Calculated properties

The C_O–Hf_Zr complex in monoclinic O2Zr (charge +1, spin 1/2, on the O site with 3 Zr at a mean 2.09 Å, about C1 symmetry, nucleus: Zr with 7 O at 2.07 to 2.25 Å, 3.06 Å from the atom with the most spin) was studied in PBEsol on HSE06 geometries, where its quadrupole coupling eQVzz/h of ⁹¹Zr equals -36.1 MHz and its net spin on the atom (in its Voronoi cell) equals 0.015 electrons.
The Al_Y–Zr_Y complex in bixbyite O3Y2 (charge 0, spin 1/2, on the Y site with 6 O at a mean 2.28 Å and the Y site with 6 O at a mean 2.28 Å, about C1 symmetry, nucleus: Zr with 6 O at 2.01 to 2.23 Å, part of the defect, 6.01 Å from the atom with the most spin) was studied in r2SCAN on HSE06 geometries (remark: not checked against measurements; the sign means little, as η is near 1), where its quadrupole coupling eQVzz/h of ⁹¹Zr equals 29.3 MHz.